Task: estimate the HSE06 hybrid DFT result for a thin (11-20)-oriented layer of HfAgZn (~9 Å thick, outermost Ag replaced by Mg).
Answer: work function 4.40 eV

Q: What does HSE06 hybrid DFT give for a (110)-oriented surface of Heusler YCu2In (film thickness 4.6 Å)?
A: The work function is 3.35 eV.